Computed values

PBEsol ΔSCF on r2SCAN+rVV10 geometries predicts that a C atom (bonded to 3 H and C; one of 2 alike) of intact adsorbed acetylacetone (enol) on amorphous Al2O3 with 7.2 F atoms/nm² (at a coverage of 0.90/nm²) (remark: not checked against measurements; one small patch, and a learned potential made the glass; the surface is metastable, as it has a lower form) has a core-level C 1s binding-energy shift relative to C bonded to 3 H and C in gaseous Hacac, a mean over 2 such atoms of 0.47 eV.
RPBE ΔSCF on r2SCAN+rVV10 geometries predicts that a C atom (bonded to H and 2 C, and to 2 Mo of the surface; C-C 1.52 Å, C-surface Mo 2.36 to 2.41 Å) of intact adsorbed CoCp2 on bare Mo(110) surface (at a coverage of 0.89/nm²) (remark: not checked against measurements; partly dissociated, with a bond stretched by over 18%) has a C 1s BE shift from C with 4 bonded H neighbors in CH4 vapor (WF of the adsorbate-free surface added) of -1.94 eV.
PBEsol ΔSCF on r2SCAN+rVV10 geometries gives a C atom (in C4H10AlO; bonded to 3 H and C; one of 2 alike) of the adsorbed product of the step O-H* + AlMe2(OiPr) → O-AlMe(OiPr)* + CH4 on hydroxylated monoclinic HfO2(-111), with 2.3 terminal OH, 2.3 bridging OH and 2.3 H2O per nm² (coverage 0.76 per nm²) (remark: not checked against measurements; the product may have lower forms) a shift in carbon 1s binding energy from that of carbon bonded to 3 H and one C in gaseous dimethylaluminium isopropoxide of -0.70 eV.
PBEsol ΔSCF on r2SCAN+rVV10 geometries predicts that a C atom (bonded to 2 H, O and C) of intact adsorbed EtOH on bare zinc-blende ZnS(110) (at a coverage of 0.82/nm²) (remark: not checked against measurements) has a ΔBE C 1s vs. C bonded to 2 H, O and C in EtOH(g) of -0.41 eV.
PBEsol ΔSCF on r2SCAN+rVV10 geometries gives a C atom (in C6H19HfN4; bonded to 3 H and N; one of 2 alike) of the adsorbed product of the step N-Hf(NEtMe)3* + N2H4 → N-Hf(NEtMe)2(NHNH2)* + HNEtMe (earlier: Hf(NEtMe)4 binds at N-H and loses NEtMe as HNEtMe) on β-Si3N4(0001) (6.0 NH2/nm², 6.0 NH/nm²) (at a coverage of 0.67/nm²) (remark: not checked against measurements; the product may have lower forms) a C 1s binding-energy shift relative to gas-phase Hf(NEtMe)4 (C bonded to 3 H and N), averaged over 4 atoms of this kind of -1.39 eV.
PBEsol ΔSCF on r2SCAN+rVV10 geometries predicts that a C atom (in C4H9O; bonded to 2 H and 2 C; one of 2 alike) of reacted butanal (turned into C4H9O (with H from the slab, on Si)) on 2×1-reconstructed Si(100) slab with both atoms of every dimer singly H-terminated (at a coverage of 0.85/nm²) (remark: not checked against measurements; other products may be lower) has a core-level C 1s binding-energy shift (relative to C bonded to 2 H and 2 C in gaseous butanal, a mean over 2 such atoms) of -1.83 eV.
r2SCAN ΔSCF gives Al_{B}-C_{B} in h-BN in P63/mmc, No. 194 (at the measured lattice, charge +1, atom: C with 3 N at 1.33 to 1.39 Å, part of the defect) (remark: such values missed their lab check) a C 1s core-level binding energy shift relative to substitutional C on the N site in charge state -1 of 9.94 eV, an initial-state contribution to the C 1s core-level shift relative to substitutional C on the N site in charge state -1 of 9.85 eV and a C 1s XPS shift due to final-state effects (referenced to carbon substituting for nitrogen in the -1 charge state) of 0.09 eV.
HSE06 ΔSCF on r2SCAN+rVV10 geometries gives a C atom (in C4H13N2Si; bonded to 3 H and N; one of 4 alike) of the adsorbed product of the step SiH(NMe2)3 → SiH(NMe2)2* + NMe2* on bare w-ZnO(10-10) (at a coverage of 0.75/nm²) (remark: not checked against measurements; the product may have lower forms) a ΔBE(C 1s) vs. C bonded to 3 H and N in SiH(NMe2)3(g) of 0.73 eV.
r2SCAN ΔSCF on r2SCAN+rVV10 geometries gives a C atom (bonded to O and Ru; one of 2 alike) of intact adsorbed RuCpEt(CO)2 on hydroxylated monoclinic ZrO2(-111), with 4.5 bridging OH per nm² (coverage 0.75 per nm²) (remark: not checked against measurements) a core-level C 1s binding-energy shift (relative to C bonded to O and Ru in gaseous RuCpEt(CO)2) of -0.28 eV, an initial-state part of the C 1s shift (relative to C bonded to O and Ru in gaseous RuCpEt(CO)2) of 0.86 eV and a final-state (screening) part of the C 1s shift (relative to C bonded to O and Ru in gaseous RuCpEt(CO)2) of -1.14 eV.
r2SCAN ΔSCF on r2SCAN+rVV10 geometries gives a C atom (in a molecule with no bond to the surface; bonded to 2 H, C and Si) of intact adsorbed Si(nPr)(OMe)3 on α-cristobalite SiO2 (101) with silanol number α_OH = 4.9 nm⁻² (single silanols) (at a coverage of 0.61/nm²) (remark: not checked against measurements) a core-level C 1s binding-energy shift (relative to C bonded to 2 H, C and Si in gaseous Si(nPr)(OMe)3) of 0.77 eV, an initial-state part of the C 1s shift (relative to C bonded to 2 H, C and Si in gaseous Si(nPr)(OMe)3) of 1.31 eV and a final-state (screening) part of the C 1s shift (relative to C bonded to 2 H, C and Si in gaseous Si(nPr)(OMe)3) of -0.54 eV.
PBEsol ΔSCF on r2SCAN+rVV10 geometries predicts that a C atom (bonded to 3 H and Si; C-Si 1.86 Å; one of 2 alike) of intact adsorbed SiMe3(NMe2) on (2×2)-O/Ru(0001) (0.25 ML, hcp hollow) (at a coverage of 0.99/nm²) (remark: not checked against measurements; the hole is probably overscreened in this small cell) has a core-level C 1s binding-energy shift (relative to C bonded to 3 H and Si in gaseous SiMe3(NMe2), after adding the adsorbate-free surface's work function) of -0.11 eV.
HSE06 ΔSCF on r2SCAN+rVV10 geometries gives a C atom (bonded to H and 2 C, and to C of the surface; one of 3 alike) of intact adsorbed pyridine on clean diamond(100)-(2×1) surface with symmetric dimers (at a coverage of 0.99/nm²) (remark: not checked against measurements) a C 1s core-level shift relative to C bonded to H and 2 C in gas-phase pyridine, averaged over 3 such atoms of -0.22 eV.
r2SCAN ΔSCF on r2SCAN+rVV10 geometries gives a C atom (bonded to 3 H and Si; one of 2 alike) of intact adsorbed SiMe2(OMe)2 on bare Cu(111) (coverage 1.14 per nm²) (remark: not checked against measurements; the hole is probably overscreened in this small cell) a core-level C 1s binding-energy shift (relative to C bonded to 3 H and Si in gaseous SiMe2(OMe)2, after adding the adsorbate-free surface's work function) of -0.21 eV and a final-state (screening) part of the C 1s shift (relative to C bonded to 3 H and Si in gaseous SiMe2(OMe)2, after adding the adsorbate-free surface's work function) of -1.77 eV.
PBEsol ΔSCF on r2SCAN+rVV10 geometries gives a C atom (bonded to H, 2 C and Hf) of intact adsorbed HfCp(NMe2)3 on bare CoSi2(111) slab whose topmost trilayer is Si–Co–Si (at a coverage of 0.91/nm²) (remark: not checked against measurements; partly dissociated, with a bond stretched by over 18%; the hole is probably overscreened in this small cell; a charge-transfer final state, so the main line may lie higher) a core-level C 1s binding-energy shift (relative to C bonded to H, 2 C and Hf in gaseous HfCp(NMe2)3, after adding the adsorbate-free surface's work function) of -0.61 eV.
r2SCAN ΔSCF on r2SCAN+rVV10 geometries gives a C atom (bonded to 3 H and N; one of 8 alike) of intact adsorbed Hf(NMe2)4 on bare (100)-oriented germanium surface with asymmetric dimers in a primitive (2×2) pattern (at a coverage of 0.78/nm²) (remark: not checked against measurements) a carbon 1s core-electron binding-energy shift relative to C bonded to 3 H and N in gaseous Hf(NMe2)4, averaged over 8 such atoms of 0.01 eV, a ΔBE_initial(C 1s) vs. C bonded to 3 H and N in gas-phase Hf(NMe2)4, 8-atom mean of 1.33 eV and a final-state (screening) contribution to the C 1s core-level shift relative to C bonded to 3 H and N in gaseous Hf(NMe2)4, a mean over 8 such atoms of -1.32 eV.
r2SCAN ΔSCF on HSE06 geometries gives a C atom (bonded to 3 Si at 1.77 to 1.79 Å; 2.1 Å from the defect's centre; 2.0 Å into the 4H-SiC from the interface) at a Si vacancy (charge -2; spin moment 2 μB; 3.8 Å into the 4H-SiC from the interface) in a stack of SiO2 on a 4H-SiC(11-20) substrate (remark: atoms' shifts narrowly missed their lab check; one small model of the interface; the mean of any spin-split line) a C 1s CLS vs. the same atom with the defect absent of -2.66 eV.
HSE06 ΔSCF on r2SCAN+rVV10 geometries gives a C atom (bonded to 3 H and C; one of 2 alike) of intact adsorbed acetone on clean (101) face of TiO2 in the anatase structure (at a coverage of 0.86/nm²) (remark: not checked against measurements) a ΔBE(C 1s) relative to the C bonded to 3 H and C in gaseous (CH3)2CO of 0.02 eV.
RPBE ΔSCF on r2SCAN+rVV10 geometries gives a C atom (in C9H9O3Ru; bonded to 3 H and C) of the adsorbed product of the step Ru(dmbd)(CO)3 → C9H9O3Ru* + H* (Ru(dmbd)(CO)3 dissociates at a C-H bond of one of the diene's methyls; dmbd = 2,3-dimethylbutadiene) on Pt(111), with a quarter layer of O in fcc hollows (2×2) (coverage 0.94 per nm²) (remark: not checked against measurements; the program warned about the relaxation's electronic state; the product may have lower forms) a core-level C 1s binding-energy shift (relative to C bonded to 3 H and C in gaseous Ru(dmbd)(CO)3, after adding the adsorbate-free surface's work function) of -1.00 eV.
HSE06 ΔSCF on r2SCAN+rVV10 geometries predicts that a C atom (bonded to O and 2 C) of intact adsorbed hexafluoroacetylacetone (enol) on hydroxylated (0001) surface of hexagonal La2O3 with 10.0 OH groups per nm² (at a coverage of 0.83/nm²) (remark: not checked against measurements; one of several forms of this termination; the surface is metastable, as it has a lower form; a bond of the surface opens; a little less sure, as it converged slowly) has a C 1s binding energy shift relative to C bonded to O and 2 C in gas-phase Hhfac (heavy-atom neighbors at 1.31, 1.36 and 1.52 Å) of -4.01 eV.
r2SCAN ΔSCF on r2SCAN+rVV10 geometries predicts that a C atom (bonded to 3 H and Si; one of 3 alike) of intact adsorbed SiMe3(NMe2) on pristine MgO (100) facet (at a coverage of 0.71/nm²) (remark: not checked against measurements) has a XPS chemical shift of C 1s with respect to C bonded to 3 H and one Si in gaseous (dimethylamino)trimethylsilane of -0.45 eV.
PBEsol ΔSCF on r2SCAN+rVV10 geometries predicts that a C atom (bonded to H and 2 C) of intact adsorbed acetylacetone (enol) on pristine In0.5Ga0.5As (110) facet (at a coverage of 0.69/nm²) (remark: not checked against measurements; the alloy is an ordered stand-in; less sure, as electrons probably drifted into a level that the hole pulls down) has a C 1s BE shift (ref. C bound to H and 2 C in Hacac vapor) of -0.31 eV.
r2SCAN ΔSCF predicts that Ag_{Si} in 4H-SiC (4H polytype, charge -3, on the Si site with 4 C at 1.88 to 1.89 Å, atom: C with 3 Si at 1.79 Å and 1 Ag at 2.14 Å, 2.1 Å from the defect) (remark: such values missed their lab check) has a carbon 1s core-electron binding energy minus its value at the same site in the defect-free lattice of -2.33 eV, a C 1s core-level binding energy shift relative to the average over C sites in the perfect crystal of -2.31 eV, a C 1s initial-state CLS vs. the equivalent site in defect-free bulk of -2.16 eV and a final-state relaxation contribution to the C 1s BE shift from the perfect-lattice value at the same site of -0.17 eV.
HSE06 ΔSCF on r2SCAN+rVV10 geometries predicts that a C atom (bonded to 3 H and Al; C-Al 1.97 Å) of intact adsorbed AlMe2Cl on pristine GaAs (110) facet (at a coverage of 0.74/nm²) (remark: not checked against measurements) has a ΔE_B(C 1s) relative to gaseous Me2AlCl (reference C bound to 3 H and Al) of -1.76 eV.
r2SCAN ΔSCF on r2SCAN+rVV10 geometries gives a C atom (in C4H14N2OZr; bonded to 3 H and N; one of 4 alike) of the adsorbed product of the step O-Zr(NMe2)3* + H2O → O-Zr(NMe2)2(OH)* + HNMe2 (earlier: Zr(NMe2)4 binds at O-H and loses NMe2 as HNMe2) on amorphous Ta2O5 with 4.7 OH per nm² (coverage 0.79 per nm²) (remark: not checked against measurements; one small patch, and a learned potential made the glass; the surface is metastable, as it has a lower form; one NMe2 had taken a further hydrogen beforehand, which the equation doesn't show; the product may have lower forms) a carbon 1s core-level binding-energy shift relative to gas-phase TDMAZ C bonded to 3 H and N, averaged over 8 atoms of -0.30 eV, an initial-state part of the C 1s shift (relative to C bonded to 3 H and N in gaseous Zr(NMe2)4, a mean over 8 such atoms) of 0.50 eV and a ΔE_FS(C 1s) relative to C bonded to 3 H and N in gaseous Zr(NMe2)4, averaged over 8 such atoms of -0.80 eV.